First-principles data

At the DFT-LDA level, BeZn2Se2Te (P3m1) shows a theoretical band gap of 0.5 eV.
At the GGA-PBEsol level, B2Al10AsP7Sb4 (Cm) shows a volume of 22 Å³/atom.
At the r²SCAN level, B2 RhAl (Pm-3m) (+1.5% biaxial strain in the (001) plane, other dimensions held) shows a mean distance to the nearest neighbour of 2.605 Å, a shortest distance from Rh to its first shell of neighbours of 2.605 Å and a longest distance from Rh to its first shell of neighbours of 2.605 Å.
According to HSE, NpAlGa (P63/mmc) has a magnetic moment of 1.5 μB/atom.
According to MACE-MPA-0 (machine-learned potential), TiReCo4 (F-43m) has a bulk modulus of 218 GPa.
At the optB86b-vdW level, V2Sn2S7Se (P3m1) (remark: doubtful: it includes the strain energy of another functional's geometry) shows a formation energy of -0.7 eV/atom.
At the SCAN+rVV10 level, Cd3P2O8 (P-1) (remark: doubtful: it includes the strain energy of another functional's geometry) shows a formation energy of -2.1 eV/atom.
At the r²SCAN level, SrSbS4 (P-1) shows a volume of 26 Å³/atom.
According to rev-vdW-DF2, In3Ag2Co2Sb3 (P3m1) (-3.6% axial strain along [1-100] at fixed cross-section) has a theoretical band gap of 0.0 eV.
At the r2SCAN+rVV10 level, monoclinic As2Te3 (uniaxial [001] strain of +3%) shows a theoretical band gap of 0.5 eV. When unstrained As2Te3 (C2/m) is measured, the band gap is 1.0 eV (298 K).
At the HSE level, Ag2HgSnS2Te2 (C2) shows a theoretical band gap of 0.6 eV.
At the HSE level, chalcopyrite AgGaS2 (-0.8% (100) biaxial strain) shows a lattice constant c of 10.37 Å, a density of 4.651 g/cm³, a mean distance to the nearest neighbour of 2.354 Å, a shortest distance from Ag to its first shell of neighbours of 2.562 Å, a longest distance from Ag to its first shell of neighbours of 2.565 Å and a strain normal to the (100) plane of 1.030 %. In experiments on unstrained AgGaS2 (chalcopyrite, I-42d), a = 5.755, c = 10.28 Å (298 K) and the density is 4.72 g/cm³ (X-ray).
At the r²SCAN level, Rb2SrCaAsP (Pm) (uniaxial [100] strain of +3%) (remark: doubtful) shows a hole mass (harmonic mean over directions) of 1.231 m_e.
According to r2SCAN+D3(BJ), C26H28N4O2 (P21/c) has a theoretical band gap of 2.1 eV.
At the HSE level, Pd2TeSeO6 (Cm) (+2% axial strain along [010] at fixed cross-section) shows a theoretical band gap of 2.6 eV.
According to HSE03, Ir4ZnGa3 (R-3m) has a density of states within about 0.2 eV of the Fermi level of 0.123 states/eV per atom.
At the HSE level, In4SiO8 (C2/m) (at p = 16 GPa) shows a theoretical smallest direct gap of 3.373 eV.
At the r²SCAN level, Ta5Cr2 (R-3m) shows a theoretical band gap of 0.0 eV.
According to HSE, Fe4CoPd3 (P4/mmm) (remark: doubtful: it relaxed to a cell whose proportions differ from the given one's by over 8%) has a volume of 14 Å³/atom.
According to r2SCAN+D3(BJ), BaPbF6 (R-3) has a formation energy of -3.0 eV/atom.
According to r2SCAN+D3(BJ), MgIn2ZnSn2 (Ibam) has a density of states within about 0.4 eV of the Fermi level of 0.345 states/eV per atom.
At the HSE level, RuNiCoGa (F-43m) shows a formation energy of -0.2 eV/atom.
According to HSE12s, Fe3GaN (Cmcm) (remark: doubtful: it relaxed to a cell whose proportions differ from the given one's by over 8%) has a volume of 13 Å³/atom.
According to HSEsol, TiNiCu4Al2 (Pmmm) (+1% (010) biaxial strain) has a density of states within about 0.2 eV of the Fermi level of 0.412 states/eV per atom.